First-principles data

| Compound | Space group | Case | Theory | Remark | Zero-phonon line for hole capture in charge state 0 [eV] | E_rel (h⁺ capture at q = 0) [eV] | Average phonon energy ⟨ħω⟩ for hole trapping at a defect of charge 0 [meV] | Huang–Rhys factor S (lower bound, hole capture, q = 0) | Crossing-point barrier for nonradiative multiphonon hole capture by the center in charge state 0 [eV] | Emission peak energy for radiative hole capture in charge state 0 [eV] |
|---|---|---|---|---|---|---|---|---|---|---|
| B-niobium pentoxide | - | F-for-O substitution (FO), Wyckoff site 8f, x = 0.11, y = 0.45, z = 0.97 | DD-RSH-CAM | further charges may be stable | 4.09 | 0.95 | 93 | 10.2 | 2.61 | 3.14 |
| Cu₂ZnGeTe₃S | #8 | Sb-for-Ge substitution (SbGe) | r²SCAN+rVV10 with HSE06 band edges | further charges may be stable | 0.27 | 0.09 | 15 | 6.0 | 0.09 | 0.18 |